## orthorhombic Ge3SeTe2 [Pmmn], +2% (100) biaxial strain
GLLB-SC results
calculated energy band gap: 0.59 eV

## tetragonal AgPS2 [P4mm]
HSEsol results
calculated energy band gap: 0.00 eV

## Li2CsICl2 [I-42m]
DFT (PBEsol) results
calculated energy band gap: 4.50 eV

## orthorhombic lead cadmium selenide (Pb3CdSe4) [Amm2]
DFT (r2SCAN) results
calculated energy band gap: 0.72 eV

## trigonal Hf3SSeTe4 [P3m1], at a pressure of 4 GPa
DFT-LDA results
calculated energy band gap: 0.00 eV

## monoclinic Be2Ge2P3Bi [C2]
hybrid DFT (HSE06) results
calculated energy band gap: 0.80 eV

## tetragonal Zn2GePbP4 [I-4]
r²SCAN0 results
calculated energy band gap: 1.82 eV

## monoclinic In5GaAs2Sb4 [Pm], +1% uniaxial deformation along [010]
DFT (r2SCAN) results
calculated energy band gap: 0.00 eV

## trigonal MgCu5S5Se [P3m1], -0.75% (0001) biaxial strain
hybrid DFT (HSE06) results
calculated energy band gap: 0.00 eV

## Bi2Te3 [Fdd2]
hybrid DFT (HSE06) results
calculated energy band gap: 0.62 eV
measured: Bi2Te3 (phase not stated): band gap 0.13 eV (single crystal, 298 K, indirect, from absorption edge shape, optical transmission)

## rhombohedral niobium lead carbide (Nb4PbC2) [R-3m]
HSEsol results
calculated energy band gap: 0.00 eV

## monoclinic zirconium niobium germanide (Zr2Nb2Ge3) [C2/m], +2.25% equibiaxial strain in (001), other strain components zero
hybrid DFT (HSE06) results
calculated energy band gap: 0.00 eV